Simulation summary

* Sr2Rh3Sb4 (Fmmm): DFT-PBEsol lowest q = 0 optical phonon frequency ν_opt (minus sign if imaginary) 32.46 cm-1